DFT results

We ran PET-OMAD-S (machine-learned potential) on a neutral Ti vacancy in Ti4Pd4Zn [I4/mmm] (27-atom cell, from the pure elements) and found that its ΔE_f is 2.08 eV. We ran rVV10 on an isolated sheet of TaPt₂SSe₅ [No. 8] (thickness 1 layer) and found that its cleavage energy is 0.45 J m⁻². We ran r2SCAN+SOC on a neutral La antisite on the Pd site in LaPdZnGe₂ [No. 119] (25-atom cell, μ_i = μ_i(pure element)) (remark: doubtful: it includes the strain energy of another functional's geometry) and found that its ΔE_f is 3.17 eV. We ran rVV10 on a sheet of Ti2STe3 [Pm] (1 layer) and found that its density of states within about 0.2 eV of the Fermi energy is 0.411 states/eV per atom. When a neutral Ag antisite on the Sn site (site 2 of 3) in La₂AgAu₃Sn₄ [No. 115] (30-atom cell, μ_i = μ_i(pure element)) is calculated with r2SCAN, the ΔE_f is 0.13 eV. We ran PBEsol on Mo-site Nb (site 6 of 7) in Ti₃Mo₁₃ [No. 38] (1/26 substitution) and found that its density of states within about 0.4 eV of the Fermi energy is 0.629 states/eV per atom. When a neutral Ni vacancy (5-fold site) in MgLa₂Ni₃Sb₄ [No. 115] (30-atom cell, μ_i = μ_i(pure element)) is calculated with r2SCAN, the ΔE_f is 0.35 eV. When the (001) Ag₄Cu surface [No. 15] (4.6-Å-thick slab) is calculated with HSE06, the calculated energy gap is 0.00 eV.